Calculated properties

## orthorhombic LaBiGa₂O₆ (space group Cmc2₁), (101) slab
r²SCAN results
surface formation energy: 1.19 J/m2

## orthorhombic Cs₄NbAlAs₄ (space group I222)
r²SCAN+rVV10 results
calculated VBM–CBM gap: 0.70 eV

## monoclinic LiCaMgSiN₃ (space group C2/m), (112̄) slab
r²SCAN results
surface formation energy: 1.23 J/m2

## orthorhombic LaPtAl (space group Pnma)
r²SCAN results
bulk modulus B0: 98 GPa